formula & space group & case & theory & remark & result \\
\hline
C & Fd-3m & Sn on C's site next to a vacancy of C, charge 0, spin 1, about D3d symmetry, nucleus: C with 4 C at 1.54 to 1.55 Å, 2.41 Å from the atom with the most spin, mean of 6 alike & r2SCAN on HSE06 geometries & in a test radical the isotropic part was over 25% off the all-electron value & ¹³C Fermi contact term a 7.21 MHz; dipolar part of the ¹³C hyperfine interaction, (A∥ − A$_{iso}$)/2 1.31 MHz \\
4H-silicon carbide & - & pair made of As on the Si site and F on the C site (As$_{\mathrm{Si}}$–F$_{\mathrm{C}}$), 4H polytype, charge +1, spin 1/2, on the hexagonal site of Si and the quasi-cubic site of C, about C1 symmetry, nucleus: C with 4 Si at 1.87 to 1.89 Å, 4.62 Å from the atom with the most spin & PBEsol on HSE06 geometries & - & ¹³C Fermi contact term a 26.2 MHz; dipolar part of the ¹³C hyperfine interaction, (A∥ − A$_{iso}$)/2 0.94 MHz; net spin within the atom's Voronoi cell 0.014 electrons \\